formula; system; functional; remark; oxygen 1s ionisation energy referred to the adsorbate-free surface's vacuum level after calibration against a single measured line [eV]; XPS chemical shift of O 1s from the substrate component [eV]
α-cristobalite SiO₂ (101) with silanol number αOH = 4.9 nm⁻² (single silanols); "O atom (in a molecule with no bond to the surface; bonded to C; accepting 2 H bonds from O) of intact adsorbed acetone, areal coverage of 0.61 per square nanometer"; HSE06 ΔSCF on r2SCAN+rVV10 geometries; its lab check passed, but had no case like this; 538.40; 0.45